r2SCAN predicts that RbInF2Cl2 (space group P4/mmm) has a mean electron effective mass of 0.41 electron masses.